DFT results

Q: What does HSE12 give for a (100)-oriented LaPdAuSn2 surface in P4/nmm, tetragonal (d_slab = 4.6 Å)?
A: The calculated Eg is 0.00 eV.